Simulation summary

When Ba3Pd9SbP2 [P-3m1] is calculated with r²SCAN, the average partial charge on barium by Bader partitioning is 1.33 e, the average partial charge on palladium by Bader partitioning is -0.40 e, the average partial charge on antimony by Bader partitioning is 0.04 e and the average partial charge on phosphorus by Bader partitioning is -0.20 e. When Y3Ag3SnSe8 [R-3m] is calculated with r2SCAN+rVV10, the average partial charge on silver by Bader partitioning is 0.44 e, the average partial charge on yttrium by Bader partitioning is 1.96 e, the average partial charge on tin by Bader partitioning is 1.38 e and the average partial charge on selenium by Bader partitioning is -1.07 e. When MgNiZn3 [P1] is calculated with r²SCAN, the average partial charge on magnesium by Bader partitioning is 1.57 e, the average partial charge on nickel by Bader partitioning is -0.63 e and the average partial charge on zinc by Bader partitioning is -0.31 e. We ran r²SCAN on ZrMnSi2 [Immm] and found that its average partial charge on zirconium by Bader partitioning is 1.47 e, its average partial charge on manganese by Bader partitioning is 0.06 e and its average partial charge on silicon by Bader partitioning is -0.76 e. We ran r²SCAN on Mg3AgZn [Pmmn] and found that its average partial charge on magnesium by Bader partitioning is 1.44 e, its average partial charge on silver by Bader partitioning is -2.31 e and its average partial charge on zinc by Bader partitioning is -2.01 e. When VWAs4 [Cm] is calculated with r²SCAN, the average partial charge on vanadium by Bader partitioning is 1.14 e, the average partial charge on tungsten by Bader partitioning is 0.84 e and the average partial charge on arsenic by Bader partitioning is -0.50 e. When LaAgSnSe3 [P21/m] is calculated with r2SCAN+rVV10, the average partial charge on silver by Bader partitioning is 0.21 e, the average partial charge on lanthanum by Bader partitioning is 1.81 e, the average partial charge on tin by Bader partitioning is 0.97 e and the average partial charge on selenium by Bader partitioning is -1.00 e. We ran r²SCAN on V3Mo2Mn [Cmmm] and found that its average partial charge on vanadium by Bader partitioning is 0.64 e, its average partial charge on molybdenum by Bader partitioning is -0.70 e and its average partial charge on manganese by Bader partitioning is -0.51 e. We ran r²SCAN on Mn5Al2B2 [Cmce] and found that its average partial charge on manganese by Bader partitioning is 0.13 e, its average partial charge on aluminum by Bader partitioning is 0.58 e and its average partial charge on boron by Bader partitioning is -0.91 e. When MgScAlO4 [Imma] is calculated with r²SCAN, the average partial charge on magnesium by Bader partitioning is 1.75 e, the average partial charge on scandium by Bader partitioning is 2.07 e, the average partial charge on aluminum by Bader partitioning is 2.56 e and the average partial charge on oxygen by Bader partitioning is -1.60 e. We ran r²SCAN on Cs3NdCr3O12 [C2/c] and found that its average partial charge on cesium by Bader partitioning is 0.91 e, its average partial charge on neodymium by Bader partitioning is 2.30 e, its average partial charge on chromium by Bader partitioning is 2.17 e and its average partial charge on oxygen by Bader partitioning is -0.96 e. We ran r²SCAN on Ti5CrCo6 [Cmmm] and found that its average partial charge on titanium by Bader partitioning is 1.33 e, its average partial charge on chromium by Bader partitioning is 0.47 e and its average partial charge on cobalt by Bader partitioning is -1.19 e. When Y4Ni3Si [Pmm2] is calculated with r²SCAN, the average partial charge on yttrium by Bader partitioning is 1.53 e, the average partial charge on nickel by Bader partitioning is -1.50 e and the average partial charge on silicon by Bader partitioning is -1.63 e. We ran r2SCAN+U on BaPu(PO4)2 [C2/m] and found that its average partial charge on barium by Bader partitioning is 1.72 e, its average partial charge on plutonium by Bader partitioning is 2.67 e, its average partial charge on phosphorus by Bader partitioning is 3.87 e and its average partial charge on oxygen by Bader partitioning is -1.52 e. We ran r²SCAN on La2Ni4GeP3 [P-4m2] and found that its average partial charge on lanthanum by Bader partitioning is 1.55 e, its average partial charge on nickel by Bader partitioning is -0.12 e, its average partial charge on germanium by Bader partitioning is -0.08 e and its average partial charge on phosphorus by Bader partitioning is -0.84 e. We ran r²SCAN on RbCuCdF6 [Imma] and found that its average partial charge on rubidium by Bader partitioning is 0.93 e, its average partial charge on copper by Bader partitioning is 1.75 e, its average partial charge on cadmium by Bader partitioning is 1.52 e and its average partial charge on fluorine by Bader partitioning is -0.70 e. We ran r2SCAN+rVV10 on C6H6BrCdNO3 [P-1] and found that its average partial charge on nitrogen by Bader partitioning is -1.34 e, its average partial charge on hydrogen by Bader partitioning is 0.28 e, its average partial charge on cadmium by Bader partitioning is 1.25 e, its average partial charge on carbon by Bader partitioning is 0.46 e, its average partial charge on oxygen by Bader partitioning is -1.24 e and its average partial charge on bromine by Bader partitioning is -0.60 e. We ran r2SCAN+rVV10 on Cs3In2Sb3 [Cmcm] and found that its average partial charge on cesium by Bader partitioning is 0.69 e, its average partial charge on indium by Bader partitioning is 0.36 e and its average partial charge on antimony by Bader partitioning is -0.93 e. We ran r2SCAN+rVV10 on C8H14N2O9Sr [C2/c] and found that its average partial charge on strontium by Bader partitioning is 1.71 e, its average partial charge on carbon by Bader partitioning is 0.99 e, its average partial charge on oxygen by Bader partitioning is -1.28 e, its average partial charge on nitrogen by Bader partitioning is -1.31 e and its average partial charge on hydrogen by Bader partitioning is 0.32 e. We ran r²SCAN on CuFe3Cr8S16 [P-4m2] and found that its average partial charge on copper by Bader partitioning is 0.60 e, its average partial charge on iron by Bader partitioning is 1.15 e, its average partial charge on chromium by Bader partitioning is 1.41 e and its average partial charge on sulfur by Bader partitioning is -0.96 e. When MnFe3Al [P21/c] is calculated with r²SCAN, the average partial charge on manganese by Bader partitioning is 0.05 e, the average partial charge on iron by Bader partitioning is -0.34 e and the average partial charge on aluminum by Bader partitioning is 0.96 e. When YMg4Cu [Cmmm] is calculated with r²SCAN, the average partial charge on yttrium by Bader partitioning is 1.48 e, the average partial charge on magnesium by Bader partitioning is 0.41 e and the average partial charge on copper by Bader partitioning is -3.11 e. We ran r2SCAN+rVV10 on Ba3PtAs4 [Immm] and found that its average partial charge on barium by Bader partitioning is 1.30 e, its average partial charge on platinum by Bader partitioning is -0.59 e and its average partial charge on arsenic by Bader partitioning is -0.83 e. When Ba6Sb2AsSe [P21/c] is calculated with r2SCAN+rVV10, the average partial charge on barium by Bader partitioning is 1.23 e, the average partial charge on antimony by Bader partitioning is -1.98 e, the average partial charge on arsenic by Bader partitioning is -1.91 e and the average partial charge on selenium by Bader partitioning is -1.51 e.